Computed values

When CaNi (space group No. 166) is calculated with r²SCAN+rVV10, the reflectance dip wavelength is 570 nm and the dip reflectance is 42 %.
When Mo4GaAlC2 (space group P-6m2) is calculated with r2SCAN meta-GGA, the reflectance dip wavelength is 490 nm and the dip reflectance is 36 %.
We ran r2SCAN meta-GGA on CaHgSi (space group Cmcm) and found that its reflectance dip wavelength is 550 nm and its dip reflectance is 43 %.
We ran r2SCAN meta-GGA on Pt₃Se₂ (space group No. 155) and found that its reflectance dip wavelength is 550 nm and its dip reflectance is 53 %.
When TaCu₂Zn₃ (space group No. 123) is calculated with r2SCAN meta-GGA, the reflectance dip wavelength is 400 nm and the dip reflectance is 45 %.
When Hf₂Cu₂Sn (space group No. 65) is calculated with r2SCAN meta-GGA, the reflectance dip wavelength is 710 nm and the dip reflectance is 49 %.
When ScTeS (space group No. 63) is calculated with r²SCAN+rVV10, the reflectance dip wavelength is 750 nm and the dip reflectance is 28 %.
When ScRuRhSb (space group F-43m) is calculated with r2SCAN meta-GGA, the reflectance dip wavelength is 460 nm and the dip reflectance is 45 %.
We ran r2SCAN meta-GGA on ScMg3Zr3 (space group P63/m) and found that its reflectance dip wavelength is 690 nm and its dip reflectance is 56 %.
We ran r2SCAN meta-GGA on V₅Mn₄Rh (space group No. 123) and found that its reflectance dip wavelength is 460 nm and its dip reflectance is 48 %.
We ran r2SCAN meta-GGA on LiSr3Cd (space group Cmcm) and found that its reflectance dip wavelength is 480 nm and its dip reflectance is 39 %.
We ran r2SCAN meta-GGA on Zr₅Si₃ (space group No. 140) and found that its reflectance dip wavelength is 570 nm and its dip reflectance is 43 %.
When Ba2MgSn7 (space group P-4m2) is calculated with r2SCAN meta-GGA, the reflectance dip wavelength is 420 nm and the dip reflectance is 59 %.
We ran r2SCAN meta-GGA on YAuSi (space group P-6m2) and found that its reflectance dip wavelength is 470 nm and its dip reflectance is 23 %.
We ran r2SCAN meta-GGA on Zr3TiRu4 (space group Pmmm) and found that its reflectance dip wavelength is 440 nm and its dip reflectance is 52 %.
We ran r2SCAN meta-GGA on Y₃Ni₂Si₄ (space group No. 12) and found that its reflectance dip wavelength is 490 nm and its dip reflectance is 33 %.